Computed values

DFT (r2SCAN) predicts that a neutral Sc vacancy in LaScGa6 (P4/mmm) (32-atom cell) has a density of states within about 0.4 eV of the Fermi energy of 0.440 states/eV per atom. DFT (r2SCAN) predicts that F incorporated on the O sublattice (F_O) (site 4 of 8) in HfNb₂TiO₈ (Pm, monoclinic) (1 in every 16 substituted) has a density of states within about 0.4 eV of the Fermi energy of 0.289 states/eV per atom. DFT (PBEsol) predicts that neutral antisite W on the In sublattice (W_In) in WPt₆In (P4/mmm, tetragonal) (32-atom host supercell) has a density of states within about 0.4 eV of the Fermi energy of 0.815 states/eV per atom. DFT (r2SCAN) gives Au₃Cu₅ (Cmmm, orthorhombic) a density of states within about 0.4 eV of the Fermi energy of 0.267 states/eV per atom. DFT (r2SCAN) gives Lu incorporated on the Mn sublattice (Lu_Mn) in AlB2-type manganese diboride (P6/mmm, hexagonal) (1 in every 8 substituted) a density of states within about 0.4 eV of the Fermi energy of 0.218 states/eV per atom, a spin polarization near the Fermi level of -7.85 %, a net spin magnetic moment per cell of 2.674 μB and a highest spin moment of any atom of 3.307 μB. r2SCAN+rVV10 gives ZrPtSe2Te2 (P3m1) a density of states within about 0.4 eV of the Fermi energy of 0.301 states/eV per atom. SOGGA gives YAuAgIn (Imm2, orthorhombic) a density of states within about 0.4 eV of the Fermi energy of 0.362 states/eV per atom. hybrid DFT (HSE06) gives TiAgAuGa (P4/nmm, tetragonal) a density of states within about 0.4 eV of the Fermi energy of 0.405 states/eV per atom, a spin polarization near the Fermi level of 6.76 %, a highest spin moment of any atom of 1.037 μB and a ΔH_mix relative to TiAu₂Ga (P4/mmm) and TiAg₂Ga (P4/mmm) of -16.83 meV/atom.